{"formula": "InZnY", "sg": "Imm2", "xc": "DFT (r2SCAN)", "states at the Fermi level per eV per atom of its element (Y 4d)": 0.99, "states at the Fermi level per eV per atom of its element (Zn 3d)": 0.012, "states at the Fermi level per eV per atom of its element (In 5s)": 0.013, "states at the Fermi level per eV per atom of its element (In 5p)": 0.18}